- triclinic Co5Ni2Al7 in P-1, neutral Al-on-Co antisite defect (site 1 of 3), 28-atom cell: r2SCAN+rVV10 density of states N(E) averaged over approximately EF ± 0.4 eV 0.310 states/eV per atom, spin polarization near the Fermi level 18.87 %, total spin magnetic moment of the cell 6.317 μB, highest spin moment of any atom 0.889 μB
- orthorhombic V12SnGe3 in Pmmm: OFR2 density of states N(E) averaged over approximately EF ± 0.4 eV 1.215 states/eV per atom
- MnCo3Ga2 in Cmmm: PBEsol density of states N(E) averaged over approximately EF ± 0.4 eV 0.651 states/eV per atom, spin polarization near the Fermi level 38.70 %, highest spin moment of any atom 2.819 μB
- tetragonal CaPd2GeSi in I4mm: r2SCAN+SOC density of states N(E) averaged over approximately EF ± 0.4 eV 0.491 states/eV per atom